DFT results

When rhombohedral-stacked bilayer BN (Ab Bc from bottom to top) (P = 1 GPa along the layer normal, ABC notation starting at the bottom, uppercase for anion sites) is calculated with HSE06 on r2SCAN+rVV10 geometries (remark: not checked against measurements; the conduction edge is a shallow state that may depend on the vacuum's width), the vacuum-aligned CBM at the Gamma point (top-side vacuum reference) is -0.732 eV, the CBM weight on layer 1 from the bottom is 41 % and the CBM weight on layer 2 from the bottom is 59 %.